DFT results

compound & space group & functional & remark & energy of mixing from Ga5Al3Sb8 and Ga5Al3As8 in the Amm2 structure [meV/atom] \\
\hline
Ga5Al3Sb7As & Pm & TPSS & doubtful: it includes the strain energy of another functional's geometry & 18.25 \\